DFT results

formula	space group	method	wavenumber of the lowest-lying optical phonon at the Brillouin zone centre (negative if imaginary) [cm^-1]
KLaSrSSe2	Cmcm	PET-OMAD-S (machine-learned potential)	30.34